Calculated properties

At the r2SCAN level, interstitial Co in monoclinic HfO2 (P21/c) (net spin 2 μB at charge +1 and 1 μB at charge 0, in a metastable form at charge +1) (remark: this method missed its lab check) shows a (1+/0) defect level above the top of the valence band of 3.37 eV and a (1+/0) defect level below the bottom of the conduction band of 1.22 eV.
According to transition-state theory on r²SCAN+rVV10, the reaction [C2H5O]* + HfCl4 → Cl* + [C2H5O]HfCl3* at a full inhibitor layer of ethanol (bound by EtOH + OH* → C2H5O* + H2O; 4.5 per nm²) on hydroxylated (-111) surface of monoclinic ZrO2, with 4.5 bridging OH groups per nm² (1.33 nm² periodic slab, gas held at 10 Pa) (remark: not checked against measurements; from a constrained structure, not a true saddle; with estimated vibrations) has a log10 of the reaction probability at 250 °C of -0.3.
According to RPBE, Co at a Σ = 5 (001) twist boundary in fcc Rh (A = 0.72 nm² per solute) (remark: only its sign in r2SCAN was checked against measurements) has a free-surface minus interface segregation energy per solute atom (Rice-Wang, negative = embrittling), with the most stable site on either fracture surface of 0.09 eV.
According to r2SCAN, a Ga atom (bonded to 4 O; 3.76 Å from the defect) at interstitial H (charge -1; as a hydroxyl; nearest metals Ga at 2.4 Å, Ga at 2.7 Å, Ga at 2.8 Å, Ga at 2.9 Å and Ga at 3.1 Å) in amorphous-phase Ga2O3 (remark: such values missed their lab check; a learned potential made the glass; metals trap two of the electrons, and in HSE06 such forms are almost never as stable as charge +1) has a quadrupole interaction constant C_Q of the ⁷¹Ga nucleus of -14.7 MHz and an EFG tensor asymmetry of 0.47.